Computed values

orthorhombic potassium calcium bromide in Cmcm, No. 63
functional: r2SCAN
crystal density: 3.28 g/cm^3
energy above the convex hull of competing phases: -12 meV per atom
crystal binding energy relative to isolated atoms: 3.59 eV atom⁻¹

orthorhombic La3PtSi3 in Imm2, No. 44
functional: r2SCAN+rVV10
crystal density: 6.90 g/cm^3
energy above the convex hull of competing phases: 77 meV per atom
crystal binding energy relative to isolated atoms: 5.68 eV atom⁻¹
D(EF): 0.55 per eV per atom

Zr3Ge2 in P4/mbm
functional: r2SCAN
crystal density: 7.14 g/cm^3
energy above the convex hull of competing phases: -3 meV per atom
crystal binding energy relative to isolated atoms: 5.86 eV atom⁻¹
D(EF): 0.76 per eV per atom

triclinic VSe5 in P-1, No. 2
functional: r2SCAN+rVV10
crystal density: 5.29 g/cm^3
energy above the convex hull of competing phases: 125 meV per atom
crystal binding energy relative to isolated atoms: 3.38 eV atom⁻¹
D(EF): 0.10 per eV per atom